Calculations on RbSeH (P21/m) with r2SCAN+rVV10 yield a highest phonon frequency ω_max of 2357 cm^-1, a phonon band center of 380 cm^-1, a first-moment Debye temperature of 728 K, a widest phononic band gap of 1972 cm^-1, a zero-point energy of 70.6 meV/atom and a constant-volume specific heat capacity at 298 K of 0.381 J g⁻¹ K⁻¹.
Calculations on orthorhombic perovskite FeNaF3 with r2SCAN+U yield a highest phonon frequency ω_max of 533 cm^-1, an ωLO,max at Γ of 533 cm^-1, a phonon band center of 235 cm^-1, a first-moment Debye temperature of 451 K, a widest phononic band gap of 0 cm^-1 and a zero-point energy of 43.7 meV/atom.
Calculations on HgZnO2 (R-3m) with r2SCAN yield a highest phonon frequency ω_max of 735 cm^-1 and an ωLO,max at Γ of 695 cm^-1.
Calculations on BiSe2 (No. 12) with r2SCAN+rVV10 yield a highest phonon frequency ω_max of 284 cm^-1.